Calculated properties

## Cd1 O2 Zn1 (space group P-4m2, No. 115)
WC results
enthalpy of mixing ΔH_mix from the F-43m end members ZnO and CdO: 20.17 meV per atom